{"compound": "B2 CoTi", "space_group": "Pm-3m", "method": "GGA-PBE", "remark": "doubtful", "V/N [Å3/atom]": 13.1}